Computed values

HSE06 ΔSCF on r²SCAN+rVV10 geometries gives a surface Hf atom (bonded to 2 F and 3 O, and to 2 F of the adsorbate; 0.8 Å below the adsorbate-free surface's top heavy atom) beside reacted F2 (split into 2 × F (on Hf)) on fluorinated monoclinic HfO2(001) surface with 7.6 bridging F atoms per nm² (adsorbed at an areal density of 0.95/nm²) (remark: its lab check passed, but had no case like this; one of several forms of this termination; the surface is metastable, as it has a lower form; its calibration, in a metal, may not carry over; other products may be lower; less sure for a transition metal in a compound) a Hf 4f7/2 binding energy (referenced to the vacuum level of the adsorbate-free surface, calibrated to one measured line) of 23.41 eV.